First-principles data

Within r2SCAN meta-GGA, the (010) surface of LaLu2AlO6 (Pmn21) (11.1 Å film) is found to have an E_surf of 0.9 J/m2.
The (1 0 0) facet of Rh2Pd (I4/mmm, No. 139) (8.1 Å film) was studied in SOGGA (remark: doubtful: it includes the strain energy of another functional's geometry), where its E_surf equals 2.7 J/m2.
The (1 1 0) facet of MgHfPtZn (F-43m, No. 216) (9.1 Å film) was studied in SCAN+rVV10 (remark: doubtful: it includes the strain energy of another functional's geometry), where its E_surf equals 1.8 J/m2.
Within HISS, the (10-10) facet of La2PdAl6 (P-3m1, No. 164) (15.7 Å film) (remark: doubtful: it includes the strain energy of another functional's geometry) is found to have an E_surf of 1.0 J/m2.
Within HSE12s, the (0 1 0) facet of SrTaF7 (P21/m, No. 11) (10.8 Å film) (remark: doubtful: it includes the strain energy of another functional's geometry) is found to have an E_surf of 0.3 J/m2.
Within HSE06 hybrid DFT, the (1 1 0) facet of VCo4Al5 (P4/mmm, No. 123) (7.9 Å film) (remark: doubtful: it includes the strain energy of another functional's geometry) is found to have an E_surf of 2.4 J/m2.
The (1 1 0) facet of ordered Zr0.5Ti0.5O2 (I41md, No. 109) (9.4 Å film) was studied in DFT-LDA (remark: doubtful: it includes the strain energy of another functional's geometry), where its E_surf equals 1.2 J/m2.
Within BLYP, the (11-20) facet of LaYS2 (R-3m, No. 166) (3.9 Å film) (remark: doubtful: it includes the strain energy of another functional's geometry) is found to have an E_surf of 0.9 J/m2.
The (11-20) facet of La2RuAlO6 (R-3, No. 148) (8.3 Å film) was studied in SevenNet-0 (machine-learned potential), where its E_surf equals 1.0 J/m2.
The (0 1 0) facet of TaMo (C2/m, No. 12) (6.8 Å film) was studied in MACE-MPA-0 (machine-learned potential), where its E_surf equals 2.8 J/m2.
Within DFT (PBEsol), the (1 0 0) facet of ZnO (Pbca, No. 61) (8.2 Å film) is found to have an E_surf of 0.6 J/m2.
The (1 0 0) facet of CaPtAl (P4/nmm, No. 129) (10.5 Å film) was studied in MACE-MPA-0 (machine-learned potential), where its E_surf equals 1.0 J/m2.
The (11-20) facet of β-SrCN2 (R-3m, No. 166) (7.9 Å film) was studied in r2SCAN meta-GGA, where its E_surf equals 0.6 J/m2.
Within HSE06 hybrid DFT, the (0 1 0) facet of Sc6ZnSe5 (C2/m, No. 12) (5.7 Å film) (remark: doubtful: it includes the strain energy of another functional's geometry) is found to have an E_surf of 0.9 J/m2.
Within DFT (PBEsol), the (110) surface of Mg2Ga2Al3 (C2/m) (11.2 Å film) is found to have an E_surf of 1.0 J/m2.
The (010) surface of Ca2Zn3In (Cm) (4.5 Å film) was studied in HSE06 hybrid DFT (remark: doubtful: it includes the strain energy of another functional's geometry), where its E_surf equals 0.8 J/m2.